Formula, Space group, Functional, Formation energy [eV/atom]
CuAu-type As₂GaIn, -, r²SCAN, -0.4
NiO₃V, P-1, r²SCANh, -2.2